Ti4N4SO (Cm) was studied in DFT-LDA (remark: doubtful: it includes the strain energy of another functional's geometry), where its alloy formation enthalpy from the Cmc21 parent compounds Ti2N2O and Ti2N2S equals 2.501 meV/atom.